Calculated properties

r2SCAN run on Ni diffusion along the (10-12)[1-210] symmetric tilt grain boundary in hcp Ru (remark: this method missed its lab check) finished: ΔE for moving the solute from its most stable bulk Ru site to the segregation site (negative = downhill) = -0.56 eV